Calculated properties

Rh2Al [Pnma] by r2SCAN => mean atomic volume 14 Å³ per atom